First-principles data

We ran DFT-PBEsol on MnRh2Ta [P4/mmm] and found that its net magnetization is 0.5 Bohr magnetons per atom.
We ran DFT-PBEsol on Ba3HfZrSnO9 [P3m1] and found that its single-crystal elastic constant C33 is 282.3 GPa, its single-crystal elastic constant C44 is 104.1 GPa, its Voigt-Reuss-Hill Poisson ratio ν_VRH is 0.248, its speed of sound (longitudinal, polycrystalline) is 6.333 km s⁻¹, its polycrystalline transverse sound velocity is 3.664 km s⁻¹ and its Debye temperature Θ_D from the average sound velocity is 498.8 K.
We ran DFT-r2SCAN on Hf2GaSb3 [P-4m2] (on the lattice of Hf2SnSb3) (remark: doubtful) and found that its c-axis unscreened plasma energy is 2.264 eV and its ρ_0 × λ (∥ c) is 55.42 10⁻¹⁶ Ω m².
We ran PET-OMAD-S (machine-learned potential) on Hg3Mg3Se5Te [P3m1] and found that its lowest Γ-point phonon frequency excluding acoustic modes (imaginary reported as negative) is 13.95 cm^-1.